First-principles data

* Pd12La4Ge [Im-3m, cubic]: r2SCAN meta-GGA C_abs/V of a small sphere in water (400–700 nm) 11 μm²/μm³, C_abs/V of a small sphere in water (700–1350 nm) 6.1 μm²/μm³
* filled skutterudite Ru4SrSb12: r2SCAN meta-GGA Ru 4d orbital occupancy per atom 7.7, Ru 4d-band center vs. E_F (occupied states) -1.74 eV, Sb 5s orbital occupancy per atom 1.7, Sb 5s-band center vs. E_F (occupied states) -8.99 eV, Sb 5p orbital occupancy per atom 3.3, Sb 5p-band center vs. E_F (occupied states) -2.70 eV
* Fe3ScSi2 [P6/mmm, hexagonal]: r2SCAN meta-GGA average Bader charge of Sc 1.62 e, average Bader charge of Fe -0.22 e, average Bader charge of Si -0.48 e
* Ta8CN7 [Fm-3m, cubic]: r2SCAN meta-GGA reflectance at 450 nm 83 %, reflectance at 550 nm 83 %, reflectance at 633 nm 88 %, reflectance at 650 nm 89 %
* In2AuPdBa [P4/nmm, tetragonal]: r2SCAN meta-GGA bandgap calculated with spin–orbit coupling (SOC) 0.00 eV
* La2Pd4AgSb3 [P-4m2]: r2SCAN meta-GGA D(E_F) with spin-orbit interaction 0.33 per eV per atom
* Ni2FeW [I-4m2, tetragonal]: r2SCAN meta-GGA atomic volume 11.8 Å^3/atom
* PtSc3N [Pnma, orthorhombic]: r2SCAN meta-GGA EFG tensor eigenvalue V_zz for N -0.16 ×10²¹ V/m², EFG asymmetry parameter η at the N site 0.93, absolute value of eQV_zz/h at the nitrogen nucleus 0.077 MHz, highest zero-field quadrupole resonance frequency of the N nuclei 0.076 MHz
* Ti3TaMn [C2/m]: r2SCAN meta-GGA free-carrier plasma energy without interband screening 3.26 eV, minimum unscreened plasma energy over polarizations 2.59 eV, lowest-energy plasmon 18.49 eV, solar absorptance at zero transmittance 40 %, visible light transmittance of a 10 nm film 15 %, hyperbolic window width 0.00 eV
* SnCuMg2 [P21/m, monoclinic]: r2SCAN meta-GGA CIE L* 84, CIELAB a* 1, b* -1, CIELAB chroma 1
* ZrMg2S4 [Cmcm, orthorhombic]: r2SCAN meta-GGA average Bader charge of Mg 1.70 e, average Bader charge of Zr 2.19 e, average Bader charge of S -1.40 e
* CaAu2ZnAl2 [P-3m1]: r2SCAN meta-GGA atomic volume 19.4 Å^3/atom
* AuBiF8 [P21/m, monoclinic]: r²SCAN+rVV10 K/μ 2.60, longitudinal speed of sound 2.99 km s⁻¹, speed of sound (transverse waves) 1.51 km s⁻¹, Debye sound velocity v_D 1.69 km s⁻¹, θ_Debye 209 K, minimum lattice thermal conductivity 0.58 W/mK
* MgHf3P4 [P2/c]: r2SCAN meta-GGA ω_p 4.19 eV, rms band velocity at the Fermi level 6.01 ×10⁵ m/s, product of electrical resistivity ρ and carrier mean free path λ 18.1 ×10⁻¹⁶ Ω m², lowest plasma frequency ω_p 3.66 eV, largest intraband plasma frequency 4.55 eV, ρ × λ (best axis) 14.5 ×10⁻¹⁶ Ω m²
* CeAgNa2Br8 [P-1, triclinic]: r²SCAN+rVV10 EFG tensor eigenvalue V_zz for Na 0.47 ×10²¹ V/m², EFG asymmetry parameter η at the Na site 0.45, absolute value of eQV_zz/h at the sodium nucleus 1.19 MHz, highest zero-field quadrupole resonance frequency of the Na nuclei 0.616 MHz, EFG tensor eigenvalue V_zz for Ag 3.34 ×10²¹ V/m², EFG asymmetry parameter η at the Ag site 0.70
* BaYCu2Ge2 [P-3m1]: r2SCAN meta-GGA modulus of rigidity 38.8 GPa, tensile modulus 97.8 GPa, Poisson's ratio (μ) 0.26, mass density 6.22 g/cm^3, bulk modulus of elasticity 66.7 GPa, Ranganathan–Ostoja-Starzewski anisotropy index 0.82